First-principles data

Formula; Case; Functional; Remark; Energy of the transition state less that on the clean surface, both relative to the gas [eV]
reaction Si2H6* + Cl* → SiH3SiH2* + HCl* on Si-terminated PtSi(011) (axes b < a < c) precovered with 6.3 Cl per nm²; lateral cell area: 1.58 nm²; optB88-vdW//rev-vdW-DF2; "the same calculation in rev-vdW-DF2 missed its lab check on clean surfaces' barriers; the barrier may be too high, as the path starts above the reactants' lowest state; the surface itself rearranges; the layer rearranges into a higher form than its reference, and a lower one may exist; the clean surface's value is doubtful"; 2.16
reaction Ir(C2H4)2(acac)* → Ir(C2H4)(acac)* + C2H4* on Ir(211) precovered with 1.6 acac per nm²; 1.82 nm² cell, acac: acetylacetonate; optB88-vdW//rev-vdW-DF2; "the same calculation in rev-vdW-DF2 missed its lab check on clean surfaces' barriers; the layer has a lower arrangement that the search missed; the barrier may be too high, as the path starts above the reactants' lowest state; the layer rearranges into a higher form than its reference, and a lower one may exist; the search may have missed a lower arrangement of the layer; DFT didn't follow the whole path; the clean surface's value is doubtful"; 0.99
HCOOH* → HCO* + OH* on (CH3)3CN-precovered Mo(110) (2.9 (CH3)3CN/nm²); lateral cell area: 1.75 nm²; rev-vdW-DF2; "this method missed its lab check on clean surfaces' barriers; the clean surface's cell may differ in width"; 0.49
the reaction RuCp2* → Ru(cyclo[CCHCHCHCH])(Cp)* + H* on Ru(10-15) precovered with 8.9 NH per nm²; 1.69 nm² cell; r2SCAN+rVV10//rev-vdW-DF2; "the same calculation in rev-vdW-DF2 missed its lab check on clean surfaces' barriers; the clean surface was searched harder than the layer; it binds differently on the clean surface"; 3.31
the reaction SiCl3* → SiCl2* + Cl* on Ni-terminated δ-Ni2Si(100) (axes b < a < c) precovered with 13.4 Si per nm²; 1.05 nm² cell; rev-vdW-DF2; "this method missed its lab check on clean surfaces' barriers; the barrier may be too high, as the path starts above the reactants' lowest state; the saddle has no imaginary mode on a rigid slab; the surface itself rearranges"; 0.80
surface reaction Rh(acac)(CO)2* → Rh(CH3C(O)CHC(CH2)O)(CO)2* + H* on the Rh(111) surface carrying 15.9 preadsorbed Zn per square nanometre; 1.57 nm² cell, acac: acetylacetonate; r2SCAN+rVV10//rev-vdW-DF2; "the same calculation in rev-vdW-DF2 missed its lab check on clean surfaces' barriers; the slab's lower magnetic state isn't used; it binds differently on the clean surface"; 3.72
splitting of surface-bound SiH3N(CH3)2 into adsorbed SiH2N(CH3)2 and one hydrogen adatom on the silicon-terminated (111) face of CoSi2 precovered with 9.0 chlorine atoms per square nanometer; lateral cell area: 1.12 nm²; optB88-vdW//rev-vdW-DF2; "the same calculation in rev-vdW-DF2 missed its lab check on clean surfaces' barriers; the surface itself rearranges; the layer rearranges into a higher form than its reference, and a lower one may exist; may include a further rebuilding of the surface; the clean surface was searched harder than the layer; it binds differently on the clean surface; the clean surface's value is doubtful"; 1.07
TiF4* + H* → TiF3* + HF* step on Si-terminated TiSi2(111) in the C54 structure at 17.6 nm⁻² H precoverage; lateral cell area: 1.36 nm²; rev-vdW-DF2; "this method missed its lab check on clean surfaces' barriers; the layer has a lower arrangement that the search missed; the barrier may be too high, as the path starts above the reactants' lowest state; the surface itself rearranges; the layer rearranges into a higher form than its reference, and a lower one may exist; the search may have missed a lower arrangement of the layer; may include a further rebuilding of the surface; a lower path, on which other bonds change too, may exist; the clean surface's value is doubtful; the barrier may be too low, as DFT didn't follow the whole path; it binds differently on the clean surface"; 1.36
the reaction WOF4* → WOF3* + F* on Si-terminated tetragonal WSi2(112) precovered with 14.5 Si per nm²; 1.24 nm² cell; rev-vdW-DF2; "this method missed its lab check on clean surfaces' barriers; the search may have missed a lower arrangement of the layer; the clean surface's value is doubtful; it binds differently on the clean surface"; 0.20